With HISS, we obtain for interstitial oxygen in amorphous In2O3 (where at net charge 0 the defect is a peroxide dumbbell, its two O ends bound to In at 2.12/2.20 Å and 2.17/2.21 Å respectively) (remark: a learned potential made the glass; not checked against measurements, and a related check on crystals missed; a single hole may be bound too weakly; one site in one model; includes a lasting rearrangement of the glass) an E_c − ε(0/-1) of 0.31 eV, an E_c − ε(-1/-2) of 1.51 eV and an ε(-1/-2) − E_v of 1.49 eV.

Calculations on the Pt-Li pair (Pt_Si–Li_i) in diamond cubic Si (charge -1, spin 1, about Cs symmetry, nucleus: Si with 1 Pt at 2.35 Å, 3 Si at 2.35 to 2.40 Å and 1 Li at 2.69 Å, 2.35 Å from the atom with the most spin, mean of 2 alike) with r2SCAN on HSE06 geometries (remark: the ground state is unsure; sensitive to the k-mesh) yield a Voronoi atomic spin population ρ of 0.198 electrons.

With HSE06, we obtain for F interstitial in amorphous In-Ga-Zn-O (In:Ga:Zn = 1:4:1) (mean over 3 sites with 2 Ga around the defect's anion) (remark: a learned potential made the glass; not checked against measurements; a lower hop is often missed; one hop doesn't show how mobile it is) a lowest barrier to a single site-to-site hop of F, q = -1 of 1.08 eV.

Calculations on the reaction MoO2I2* → MoO2I* + I* on Mo(110) precovered with 14.3 Al per nm² (1.12 nm² cell) with rev-vdW-DF2 (remark: this method missed its lab check on clean surfaces' barriers) yield an apparent activation barrier, referenced to the gas-phase reactant of -3.75 eV and an E_TS(covered) − E_TS(clean), both relative to the gas phase of 2.18 eV.

With r2SCAN on HSE06 geometries, we obtain for Ga on Al's site next to Mg on Al's site in theta-Al2O3 in C2/m (charge 0, spin 1/2, on the Al site with 4 O at a mean 1.77 Å and the Al site with 6 O at a mean 1.93 Å, about C1 symmetry, nucleus: Mg with 6 O at 1.96 to 2.13 Å, part of the defect, 2.13 Å from the atom with the most spin) (remark: HSE06, which gave the structure, may spread the hole too far; the isotropic part lacks core polarization) an A_iso(²⁵Mg) of 1.66 MHz and an anisotropic ²⁵Mg hyperfine coupling constant b (A∥ = a + 2b) of -0.14 MHz.

With B3LYP-D4/C-PCM, we obtain for the third intermediate in the cleavage of the Si-Ge linkage of the Si(OH)F2-GeH3 SiGe cluster by F⁻ in aqueous solution (3 further explicit waters, etchant at 1 mol/L, associative path; at this point: with the bond broken and a new group on the center) a silicon–germanium separation along the bond to the leaving group of 4.262 Å.

With r2SCAN+rVV10, we obtain for a Cr adatom on Rh(100) (remark: the program warned about an electronic state; functionals disagree on its spin) an energy change for site exchange with a surface atom of 0.194 eV.

Calculations on H2 adsorbed on Al/Sc-terminated Al3Sc(111) precovered with 8.6 Cl per nm² (1.16 nm² cell) with rev-vdW-DF2 yield a q_Bader(ads) of 0.00 e, an adsorption-induced work function change of 0.00 eV and a highest harmonic vibrational frequency of the adsorbate of 4288 cm⁻¹.

Calculations on V_O defect in amorphous In-Ga-Zn oxide, In/Ga/Zn = 1/1/4 (sample #4 (156 atoms), Fermi level at the CBM, relative to ½O2) with r²SCAN (remark: a learned potential made the glass; not checked against measurements) yield a ΔE_f of the most stable configuration among the sites, q = +2 of 2.20 eV.

With HSE06, we obtain for a Ru substitutional on Ga (Ru_Ga) in zinc-blende GaAs (minimum-energy configuration at every charge state) (remark: the spin is unsure) a change in defect formation energy at -1.5% volumetric strain under hydrostatic deformation, charge state -1, Fermi level at the VBM of -12 meV, a change in defect formation energy at +1.5% volumetric strain under hydrostatic deformation, charge state -1, Fermi level at the VBM of 11 meV, a ΔE_f at -2% biaxial strain in the (001) plane, lowest-energy defect orientation, q = -1, E_F = E_VBM of -160 meV, a ΔE_f at +2% biaxial strain in the (001) plane, lowest-energy defect orientation, q = -1, E_F = E_VBM of -260 meV, an E_form(ε = -1%) − E_form(ε = 0), uniaxial σ ∥ [110], q = -1, E_F = E_V, lowest-energy orientation of -101 meV and an E_form(ε = +1%) − E_form(ε = 0), uniaxial σ ∥ [110], q = -1, E_F = E_V, lowest-energy orientation of -54 meV.

With PBEsol + Landauer transport, we obtain for the bcc-W Σ19 (116)[1-10] symmetric tilt grain boundary containing B (at interstitial sites, 1.62 atoms nm⁻² of solute) (remark: the same calculation in r2SCAN missed its lab check on pure metals' clean boundaries; the functionals differ widely on the added resistance; may not be converged) an increase in resistance-area product over the clean boundary of -0.11 fΩ m², a RA product of 1.08 fΩ m², a ⟨R⟩, average electron reflection probability of 50.8 % and a Landauer conductance per unit area of 0.4722 ×10¹⁵ S/m².

Calculations on the Be-Mn pair (Be_Ga–Mn_Ga) in hexagonal GaN (charge -1, spin 2, about Cs symmetry, nucleus: Ga with 4 N at 1.92 to 1.96 Å, 3.23 Å from the atom with the most spin, mean of 2 alike) with HSE06 (remark: the isotropic part lacks core polarization) yield a ⁶⁹Ga principal hyperfine coupling constant (smallest in magnitude) of 7.90 MHz, a ⁶⁹Ga principal hyperfine coupling constant (second largest in magnitude) of 8.85 MHz and a largest-magnitude principal value of the ⁶⁹Ga hyperfine tensor of 10.4 MHz.